crystal	system	theory	remark	result
CH3CHO* → CH3CO* + H* on Al/Cu-terminated η2-CuAl(001) (axes b < c < a)	-	r2SCAN+rVV10//rev-vdW-DF2	the same calculation in rev-vdW-DF2 missed its lab check	activation barrier from the adsorbed reactant 0.67 eV; energy of the transition state relative to the gas-phase reactant -1.29 eV
CH2CCHC(CH)O* → CH2CCHCO* + CH* on Al/Ru-terminated RuAl(110)	-	rev-vdW-DF2	this method missed its lab check	activation barrier from the adsorbed reactant 0.49 eV
decomposition Mo(CO)2* → Mo(CO)* + CO* on MoSi2(110) (tetragonal, Mo/Si-terminated)	-	rev-vdW-DF2	this method missed its lab check	activation barrier from the adsorbed reactant 0.74 eV
dissociation of adsorbed AlFI into AlF* and I* on Al-terminated Ni2Al3(10-11)	-	r2SCAN+rVV10//rev-vdW-DF2	the same calculation in rev-vdW-DF2 missed its lab check	activation barrier from the adsorbed reactant 0.22 eV
dissociation of adsorbed CH3C(CH3)CH3 into adsorbed CH3C(CH2)CH3 and H on N-covered, Si-terminated tetragonal WSi2(112) (7.2 N nm⁻²)	1.24 nm² cell	optB88-vdW//rev-vdW-DF2	the same calculation in rev-vdW-DF2 missed its lab check on clean surfaces' barriers; the surface itself rearranges	activation barrier from the adsorbed reactant 1.65 eV; reverse activation barrier from the separately adsorbed products 1.42 eV; energy of the transition state less that on the clean surface, both relative to the gas -0.27 eV
the reaction Ru(EtCp)(dmpd)* → Ru(CH3C(CH2)CHC(CH2)CH2)(EtCp)* + H* on Ru(10-15) precovered with 5.9 O per nm²	1.69 nm² cell, dmpd: 2,4-dimethylpentadienyl	RPBE//rev-vdW-DF2	the layer rearranges into a higher form than its reference, and a lower one may exist; the search may have missed a lower arrangement of the layer	activation barrier from the adsorbed reactant 1.02 eV; energy of the transition state relative to the gas-phase reactant 0.66 eV
the reaction MoO2Cl2* → MoO2Cl* + Cl* on Mo(110) precovered with 7.1 CO per nm²	1.12 nm² cell	r2SCAN+rVV10//rev-vdW-DF2	the same calculation in rev-vdW-DF2 missed its lab check on clean surfaces' barriers; it may split as it lands	activation barrier from the adsorbed reactant 0.12 eV
dissociation of adsorbed MoOBr2 into MoOBr* and Br* on Si-terminated Mo5Si3(110)	-	r2SCAN+rVV10//rev-vdW-DF2	the same calculation in rev-vdW-DF2 missed its lab check	activation barrier from the adsorbed reactant 1.11 eV